DD-PBE0 on HSE06 geometries gives Pt on Si's site in 4H-SiC (space group P63mc) (4H polytype, charge 0, spin 1, on the hexagonal site of Si, about Cs symmetry) (remark: the ground state is unsure) a net spin on all the C atoms of 1.07 electrons, a net spin on all the Pt atoms of 0.64 electrons and a net spin on all the Si atoms of 0.29 electrons.